Calculated properties

formula & symmetry & system & functional & τ$_{true}$ at shear strain γ = 15.8% [GPa] & τ$_{true}$ at shear strain γ = 17.5% [GPa] \\
\hline
cubic Cu & Fm$\bar{3}$m & fully relaxed (110)[1$\bar{1}$0] shear deformation & PBEsol & 2.61 & 2.50 \\